First-principles data

Formula & Case & Method & Remark & Maxwellian-averaged ionization rate coefficient at an electron temperature of 2 eV [m³/s] & Maxwellian-averaged ionization rate coefficient at an electron temperature of 3 eV [m³/s] & Maxwellian-averaged ionization rate coefficient at an electron temperature of 5 eV [m³/s] & Maxwellian-averaged ionization rate coefficient at an electron temperature of 10 eV [m³/s] \\
\hline
gaseous In(NEtMe)2 & name: bis(ethylmethylamido)indium & binary-encounter-Bethe (BEB) theory on G0W0 levels//ωB97X-D3(BJ) & not checked against measurements & 1.5e-15 & 8.7e-15 & 4.6e-14 & 2.1e-13 \\
gaseous Mo(CO)6 & name: hexacarbonylmolybdenum & binary-encounter-Bethe (BEB) theory on G0W0 levels//ωB97X-D3(BJ) & not checked against measurements & 8.7e-16 & 5.3e-15 & 2.9e-14 & 1.5e-13 \\
gaseous MnCp(CO)2(OH2) & name: aquadicarbonyl(cyclopentadienyl)manganese & binary-encounter-Bethe (BEB) theory on Hartree-Fock orbitals with an ωB97M-V threshold & not checked against measurements & 9.6e-16 & 5.4e-15 & 2.8e-14 & 1.4e-13 \\
gaseous SiHMeCl & name: chlorohydrido(methyl)silicon & binary-encounter-Bethe (BEB) theory on G0W0 levels//ωB97X-D3(BJ) & not checked against measurements & 3.4e-16 & 2.5e-15 & 1.6e-14 & 7.9e-14 \\
gaseous WF5(SMe) & name: pentafluoro(methanethiolato)tungsten & binary-encounter-Bethe (BEB) theory on G0W0 levels//ωB97X-D3(BJ) & not checked against measurements & 1.6e-16 & 1.6e-15 & 1.3e-14 & 8.5e-14 \\
gaseous Sc(NH2)3 & name: triamidoscandium & binary-encounter-Bethe (BEB) theory on G0W0 levels//ωB97X-D3(BJ) & not checked against measurements & 6e-16 & 4.1e-15 & 2.2e-14 & 1e-13 \\
gaseous GeBr2I & name: dibromoiodogermyl radical & binary-encounter-Bethe (BEB) theory on G0W0 levels//ωB97X-D3(BJ) & not checked against measurements & 7.5e-16 & 5.8e-15 & 3.4e-14 & 1.5e-13 \\
gaseous SnF2(OH) & name: difluoro(hydroxo)tin & binary-encounter-Bethe (BEB) theory on G0W0 levels//ωB97X-D3(BJ) & not checked against measurements & 7.2e-17 & 7.9e-16 & 6.6e-15 & 4.2e-14 \\